Relaxed structures from a DFT study of Sn substituting for Si at the (112)[1-10] symmetric tilt grain boundary in C11b WSi2

They can include metastable forms and reference structures, such as a clean host or a free molecule. Learned potentials proposed many of the starting structures, and made any amorphous part.

A slab (111 Si, 1 Sn and 56 W atoms), relaxed in r2SCAN with the first 20 atoms held:
168
Lattice="9.0838 0 0 4.5419 9.0292 0 0 0 40.47" pbc="T T F"
Si 5.676 2.762 17.906
Si 10.218 2.762 17.906
Si 5.676 7.276 17.906
Si 10.218 7.276 17.906
Si 3.405 4.038 18.129
Si 7.947 4.038 18.129
Si 7.947 8.552 18.129
Si 12.489 8.552 18.129
W 1.134 0.542 19.252
W 5.676 0.542 19.252
W 5.676 5.057 19.252
W 10.218 5.057 19.252
Si 3.405 4.036 20.371
Si 7.947 4.036 20.371
Si 7.947 8.551 20.371
Si 12.489 8.551 20.371
Si 5.676 2.761 20.596
Si 10.218 2.761 20.596
Si 5.676 7.275 20.596
Si 10.218 7.275 20.596
Si 3.405 2.213 6.502
Si 7.946 2.213 6.502
Si 3.405 6.727 6.502
Si 7.946 6.727 6.502
W 5.676 2.813 7.374
W 10.217 2.813 7.374
W 5.676 7.327 7.374
W 10.217 7.327 7.374
Si 3.405 4.01 7.985
Si 7.947 4.01 7.985
Si 7.947 8.525 7.985
Si 12.489 8.525 7.985
Si 1.134 0.6 8.485
Si 5.676 0.6 8.485
Si 5.676 5.115 8.485
Si 10.218 5.115 8.485
W 3.405 1.739 9.262
W 7.947 1.739 9.262
W 3.405 6.254 9.262
W 7.947 6.254 9.262
Si 5.676 2.853 9.885
Si 10.218 2.853 9.885
Si 5.676 7.367 9.885
Si 10.218 7.367 9.885
Si 3.405 3.996 10.536
Si 7.947 3.996 10.536
Si 7.947 8.51 10.536
Si 12.489 8.51 10.536
W 1.134 0.604 11.209
W 5.676 0.604 11.209
W 5.676 5.119 11.209
W 10.218 5.119 11.209
Si 3.405 1.728 11.841
Si 7.947 1.728 11.841
Si 3.405 6.243 11.841
Si 7.947 6.243 11.841
Si 5.676 2.861 12.528
Si 10.218 2.861 12.528
Si 5.676 7.376 12.528
Si 10.218 7.376 12.528
W 3.405 3.992 13.15
W 7.947 3.992 13.15
W 7.947 8.507 13.15
W 12.489 8.507 13.15
Si 1.134 0.593 13.814
Si 5.676 0.593 13.814
Si 5.676 5.107 13.814
Si 10.218 5.107 13.814
Si 3.405 1.728 14.492
Si 7.947 1.728 14.492
Si 3.405 6.242 14.492
Si 7.947 6.243 14.492
W 5.676 2.853 15.15
W 10.218 2.853 15.15
W 5.676 7.368 15.15
W 10.218 7.368 15.15
Si 3.405 3.988 15.692
Si 7.947 3.988 15.692
Si 7.947 8.503 15.692
Si 12.489 8.503 15.692
Si 1.134 0.586 16.48
Si 5.676 0.586 16.48
Si 5.676 5.101 16.48
Si 10.218 5.101 16.48
W 3.405 1.722 17.039
W 7.947 1.722 17.039
W 3.405 6.237 17.039
W 7.947 6.237 17.039
W 3.405 1.721 21.463
W 7.947 1.721 21.464
W 3.405 6.235 21.464
W 7.947 6.235 21.464
Si 1.134 0.585 22.018
Si 5.676 0.585 22.017
Si 5.676 5.099 22.018
Si 10.218 5.099 22.018
Si 3.405 3.987 22.808
Si 7.947 3.987 22.808
Si 7.947 8.501 22.808
Si 12.489 8.501 22.808
W 5.676 2.851 23.351
W 10.218 2.851 23.352
W 5.676 7.366 23.352
W 10.218 7.366 23.351
Si 3.405 1.73 24.01
Si 7.947 1.73 24.01
Si 3.405 6.244 24.01
Si 7.947 6.244 24.01
Si 1.134 0.591 24.684
Si 5.676 0.591 24.682
Si 5.676 5.106 24.683
Si 10.218 5.106 24.683
W 3.405 3.992 25.354
W 7.947 3.992 25.354
W 7.947 8.506 25.354
W 12.489 8.506 25.354
Si 5.676 2.868 25.974
Si 10.218 2.868 25.975
Si 5.676 7.383 25.976
Si 10.218 7.383 25.974
Si 3.405 1.731 26.659
Si 7.947 1.731 26.659
Si 3.406 6.246 26.66
Si 7.947 6.246 26.66
W 1.135 0.612 27.294
W 5.677 0.612 27.291
W 5.677 5.128 27.292
W 10.218 5.127 27.293
Si 3.405 4 27.956
Si 7.948 4 27.956
Si 7.947 8.515 27.957
Si 12.49 8.515 27.957
Si 5.677 2.863 28.616
Si 10.218 2.862 28.621
Si 5.677 7.378 28.629
Si 10.218 7.377 28.619
W 3.405 1.741 29.255
W 7.949 1.741 29.255
W 3.405 6.255 29.258
W 7.948 6.255 29.258
Si 1.135 0.618 29.933
Si 5.677 0.617 29.916
Si 5.677 5.131 29.92
Si 10.219 5.129 29.923
Si 3.405 3.99 30.584
Si 7.949 3.99 30.584
Si 7.947 8.505 30.585
Si 12.49 8.505 30.585
W 5.677 2.877 31.193
W 10.219 2.872 31.203
W 5.677 7.39 31.205
W 10.219 7.387 31.193
Si 3.396 1.736 31.979
Si 7.957 1.735 31.979
Si 3.411 6.259 31.987
Si 7.943 6.259 31.987
Si 1.135 0.595 32.515
Si 5.677 0.635 32.458
Si 5.677 5.142 32.469
Si 10.218 5.146 32.474
W 3.406 3.947 33.09
W 7.947 3.947 33.09
W 7.988 8.478 33.09
W 12.448 8.478 33.09
Si 5.676 3.347 33.956
Si 10.218 3.34 33.95
Si 10.218 7.889 33.968
Sn 5.676 7.791 34.411

A slab (111 Si, 1 Sn and 56 W atoms), relaxed in r2SCAN with the first 20 atoms held:
168
Lattice="9.0838 0 0 4.5419 9.0292 0 0 0 40.47" pbc="T T F"
Si 5.676 2.762 17.906
Si 10.218 2.762 17.906
Si 5.676 7.276 17.906
Si 10.218 7.276 17.906
Si 3.405 4.038 18.129
Si 7.947 4.038 18.129
Si 7.947 8.552 18.129
Si 12.489 8.552 18.129
W 1.134 0.542 19.252
W 5.676 0.542 19.252
W 5.676 5.057 19.252
W 10.218 5.057 19.252
Si 3.405 4.036 20.371
Si 7.947 4.036 20.371
Si 7.947 8.551 20.371
Si 12.489 8.551 20.371
Si 5.676 2.761 20.596
Si 10.218 2.761 20.596
Si 5.676 7.275 20.596
Si 10.218 7.275 20.596
Sn 1.137 0.594 5.502
Si 3.4 6.654 6.545
Si 7.95 6.656 6.544
Si 3.43 1.992 6.609
Si 7.92 1.995 6.609
W 5.675 7.359 7.348
W 5.675 2.814 7.382
W 10.217 2.831 7.412
W 10.217 7.314 7.382
Si 3.391 3.983 7.936
Si 7.959 3.983 7.936
Si 7.961 8.549 7.931
Si 12.472 8.548 7.932
Si 1.133 0.604 8.513
Si 5.675 0.598 8.508
Si 5.675 5.105 8.47
Si 10.217 5.117 8.509
W 3.395 1.735 9.265
W 7.955 1.735 9.265
W 3.411 6.254 9.255
W 7.939 6.254 9.255
Si 5.675 2.858 9.88
Si 10.217 2.855 9.914
Si 5.675 7.37 9.871
Si 10.217 7.366 9.89
Si 3.411 4.006 10.525
Si 7.94 4.006 10.525
Si 7.944 8.505 10.527
Si 12.491 8.505 10.527
W 1.134 0.604 11.218
W 5.676 0.607 11.206
W 5.676 5.116 11.213
W 10.217 5.121 11.211
Si 3.405 1.727 11.847
Si 7.946 1.727 11.847
Si 3.407 6.24 11.838
Si 7.944 6.24 11.838
Si 5.676 2.865 12.526
Si 10.218 2.863 12.533
Si 5.676 7.376 12.524
Si 10.218 7.376 12.53
W 3.403 3.991 13.151
W 7.949 3.991 13.151
W 7.948 8.505 13.15
W 12.488 8.505 13.15
Si 1.134 0.592 13.816
Si 5.676 0.592 13.814
Si 5.676 5.108 13.811
Si 10.218 5.107 13.816
Si 3.405 1.729 14.492
Si 7.947 1.729 14.492
Si 3.406 6.242 14.492
Si 7.946 6.242 14.492
W 5.676 2.853 15.15
W 10.218 2.852 15.155
W 5.676 7.367 15.151
W 10.218 7.367 15.151
Si 3.405 3.988 15.692
Si 7.947 3.988 15.692
Si 7.947 8.502 15.691
Si 12.489 8.503 15.691
Si 1.134 0.586 16.482
Si 5.676 0.586 16.48
Si 5.676 5.1 16.48
Si 10.218 5.101 16.481
W 3.406 1.722 17.04
W 7.946 1.722 17.04
W 3.405 6.237 17.04
W 7.947 6.237 17.04
W 3.405 1.721 21.464
W 7.947 1.721 21.464
W 3.405 6.235 21.464
W 7.947 6.235 21.464
Si 1.134 0.584 22.018
Si 5.676 0.584 22.017
Si 5.676 5.099 22.018
Si 10.218 5.099 22.018
Si 3.405 3.986 22.808
Si 7.947 3.986 22.808
Si 7.947 8.501 22.808
Si 12.489 8.501 22.808
W 5.676 2.85 23.351
W 10.218 2.85 23.351
W 5.676 7.365 23.352
W 10.218 7.365 23.351
Si 3.405 1.729 24.01
Si 7.947 1.729 24.01
Si 3.405 6.243 24.01
Si 7.947 6.243 24.01
Si 1.134 0.591 24.685
Si 5.676 0.59 24.682
Si 5.676 5.106 24.682
Si 10.218 5.106 24.684
W 3.405 3.99 25.353
W 7.946 3.99 25.353
W 7.946 8.505 25.354
W 12.489 8.505 25.354
Si 5.676 2.867 25.975
Si 10.218 2.866 25.975
Si 5.676 7.381 25.977
Si 10.218 7.38 25.974
Si 3.405 1.729 26.658
Si 7.946 1.729 26.658
Si 3.406 6.244 26.662
Si 7.945 6.244 26.661
W 1.134 0.61 27.292
W 5.676 0.608 27.292
W 5.676 5.124 27.29
W 10.218 5.126 27.292
Si 3.405 3.999 27.957
Si 7.947 3.999 27.957
Si 7.944 8.512 27.956
Si 12.491 8.512 27.956
Si 5.676 2.862 28.619
Si 10.218 2.859 28.616
Si 5.675 7.378 28.632
Si 10.217 7.372 28.619
W 3.408 1.738 29.251
W 7.944 1.738 29.251
W 3.402 6.252 29.26
W 7.95 6.252 29.26
Si 5.676 0.613 29.917
Si 5.676 5.126 29.921
Si 10.218 5.128 29.934
Si 1.134 0.625 29.958
Si 3.405 3.989 30.585
Si 7.947 3.989 30.585
Si 7.945 8.505 30.575
Si 12.49 8.505 30.575
W 5.676 2.878 31.2
W 10.218 2.871 31.187
W 5.676 7.391 31.179
W 10.218 7.382 31.2
Si 3.37 1.73 31.969
Si 7.981 1.73 31.968
Si 3.419 6.258 31.988
Si 7.933 6.258 31.987
Si 5.676 0.621 32.458
Si 10.218 5.136 32.516
Si 5.676 5.157 32.482
Si 1.134 0.553 32.598
W 3.402 3.937 33.089
W 7.948 3.937 33.088
W 7.975 8.498 33.057
W 12.459 8.498 33.057
Si 10.217 3.178 33.862
Si 10.217 7.815 33.927
Si 5.675 3.361 33.964

A slab (112 Si and 56 W atoms), relaxed in r2SCAN with the first 20 atoms held:
168
Lattice="9.0838 0 0 4.5419 9.0292 0 0 0 40.47" pbc="T T F"
Si 5.676 2.762 17.906
Si 10.218 2.762 17.906
Si 5.676 7.276 17.906
Si 10.218 7.276 17.906
Si 3.405 4.038 18.129
Si 7.947 4.038 18.129
Si 7.947 8.552 18.129
Si 12.489 8.552 18.129
W 1.134 0.542 19.252
W 5.676 0.542 19.252
W 5.676 5.057 19.252
W 10.218 5.057 19.252
Si 3.405 4.036 20.371
Si 7.947 4.036 20.371
Si 7.947 8.551 20.371
Si 12.489 8.551 20.371
Si 5.676 2.761 20.596
Si 10.218 2.761 20.596
Si 5.676 7.275 20.596
Si 10.218 7.275 20.596
Si 1.591 0.544 6.228
Si 3.406 6.677 6.533
Si 3.51 1.888 6.595
Si 7.936 2.119 6.57
Si 7.956 6.562 6.588
W 5.673 7.39 7.33
W 5.687 2.832 7.385
W 10.228 2.797 7.409
W 10.22 7.316 7.371
Si 3.4 3.971 7.915
Si 7.981 4.026 7.944
Si 7.993 8.57 7.862
Si 12.463 8.537 7.955
Si 5.689 0.611 8.501
Si 5.663 5.116 8.473
Si 10.253 5.122 8.487
Si 1.105 0.593 8.632
W 3.396 1.743 9.262
W 7.959 1.738 9.256
W 3.424 6.26 9.253
W 7.935 6.254 9.254
Si 5.681 2.864 9.88
Si 10.223 2.868 9.907
Si 5.684 7.364 9.879
Si 10.214 7.363 9.882
Si 3.412 4.01 10.518
Si 7.946 4.011 10.525
Si 7.951 8.51 10.517
Si 12.485 8.504 10.536
W 1.138 0.606 11.225
W 5.679 0.608 11.2
W 5.678 5.115 11.216
W 10.223 5.125 11.208
Si 3.41 1.729 11.848
Si 7.948 1.731 11.844
Si 3.41 6.242 11.837
Si 7.949 6.24 11.843
Si 5.679 2.867 12.526
Si 10.221 2.866 12.536
Si 5.679 7.377 12.526
Si 10.22 7.379 12.528
W 3.405 3.992 13.149
W 7.951 8.507 13.148
W 7.952 3.991 13.15
W 12.49 8.508 13.15
Si 1.135 0.592 13.826
Si 5.678 0.593 13.814
Si 5.678 5.109 13.811
Si 10.22 5.109 13.813
Si 3.407 1.73 14.491
Si 7.948 1.73 14.492
Si 3.407 6.243 14.491
Si 7.949 6.243 14.492
W 5.677 2.854 15.149
W 10.219 2.853 15.155
W 5.677 7.367 15.151
W 10.219 7.368 15.15
Si 3.406 3.989 15.691
Si 7.948 3.989 15.691
Si 7.948 8.503 15.691
Si 12.49 8.503 15.692
Si 1.135 0.586 16.484
Si 5.677 0.587 16.48
Si 5.677 5.1 16.481
Si 10.219 5.101 16.481
W 3.407 1.722 17.04
W 7.947 1.722 17.04
W 3.406 6.237 17.039
W 7.948 6.237 17.039
W 3.405 1.721 21.464
W 7.947 1.721 21.464
W 3.405 6.236 21.464
W 7.947 6.236 21.463
Si 1.134 0.584 22.019
Si 5.676 0.584 22.018
Si 5.676 5.099 22.018
Si 10.218 5.099 22.018
Si 3.405 3.987 22.808
Si 7.947 3.987 22.808
Si 7.947 8.501 22.808
Si 12.489 8.501 22.808
W 5.675 2.851 23.351
W 10.217 2.851 23.351
W 5.676 7.366 23.352
W 10.217 7.365 23.351
Si 3.405 1.729 24.01
Si 7.946 1.729 24.01
Si 3.405 6.244 24.01
Si 7.946 6.244 24.01
Si 1.133 0.591 24.685
Si 5.675 0.591 24.682
Si 5.675 5.106 24.683
Si 10.217 5.106 24.685
W 3.405 3.991 25.353
W 7.946 3.991 25.353
W 7.946 8.505 25.354
W 12.488 8.505 25.354
Si 5.675 2.868 25.975
Si 10.217 2.867 25.975
Si 5.675 7.382 25.977
Si 10.217 7.381 25.974
Si 3.404 1.73 26.658
Si 7.946 1.73 26.658
Si 3.405 6.245 26.662
Si 7.945 6.245 26.662
W 1.133 0.611 27.292
W 5.675 0.609 27.292
W 5.675 5.125 27.29
W 10.217 5.126 27.292
Si 3.404 4 27.957
Si 7.947 4 27.957
Si 7.944 8.513 27.956
Si 12.491 8.513 27.956
Si 5.675 2.862 28.619
Si 10.217 2.859 28.616
Si 5.675 7.378 28.632
Si 10.217 7.373 28.619
W 3.408 1.739 29.251
W 7.943 1.739 29.251
W 3.401 6.253 29.26
W 7.949 6.253 29.26
Si 5.675 0.614 29.918
Si 5.676 5.127 29.921
Si 10.217 5.129 29.935
Si 1.134 0.626 29.959
Si 3.405 3.99 30.585
Si 7.946 3.99 30.585
Si 7.944 8.505 30.576
Si 12.49 8.505 30.576
W 5.676 2.878 31.199
W 10.217 2.872 31.187
W 5.676 7.392 31.18
W 10.217 7.383 31.2
Si 3.37 1.731 31.969
Si 7.98 1.731 31.968
Si 3.418 6.258 31.99
Si 7.933 6.258 31.989
Si 5.675 0.622 32.459
Si 10.217 5.137 32.516
Si 5.675 5.157 32.484
Si 1.133 0.554 32.599
W 3.402 3.936 33.089
W 7.948 3.937 33.088
W 7.975 8.499 33.057
W 12.458 8.499 33.057
Si 10.216 3.179 33.863
Si 10.217 7.817 33.928
Si 5.675 3.357 33.961
